With HSE, we obtain for PtCu3 (space group Pm-3m) (+2% biaxial strain in the (110) plane) a volume of 13.1 Å³/atom.